* beta-Ga2O3 [C2/m], Pd on Ga's site, charge -1, spin 1, on the Ga site with 6 O at a mean 2.00 Å, about Cs symmetry, nucleus: Ga with 6 O at 1.95 to 2.10 Å, 3.1 Å from the atom with the most spin, mean of 2 alike: r2SCAN on HSE06 geometries (remark: the isotropic part lacks core polarization; in a test radical the isotropic part was over 25% off the all-electron value) ⁶⁹Ga isotropic hyperfine coupling -11.2 MHz, ⁶⁹Ga anisotropic hyperfine parameter b (A∥ = a + 2b) 0.31 MHz
* GaN, P$_\text{N}$-P$_\text{N}$ complex, charge +1, spin 1/2, about Cs symmetry, nucleus: Ga with 3 N at 1.92 to 1.93 Å and 1 P at 2.23 Å, 2.23 Å from the atom with the most spin, mean of 2 alike: DD-PBE0 on HSE06 geometries (remark: this charge is never the stable one; the isotropic part lacks core polarization) ⁶⁹Ga isotropic hyperfine coupling -26.0 MHz, ⁶⁹Ga anisotropic hyperfine parameter b (A∥ = a + 2b) -1.20 MHz
* zinc-blende GaAs [F-43m], O on As's site next to Si on Ga's site, charge -1, spin 1/2, about Cs symmetry, nucleus: Ga with 3 As at 2.53 to 2.69 Å and 1 Ga at 2.84 Å, with the most spin, mean of 2 alike: r2SCAN on HSE06 geometries (remark: this charge is never the stable one; the isotropic part lacks core polarization; in a test radical the isotropic part was over 25% off the all-electron value) ⁶⁹Ga isotropic hyperfine coupling 2464 MHz, ⁶⁹Ga anisotropic hyperfine parameter b (A∥ = a + 2b) 18.3 MHz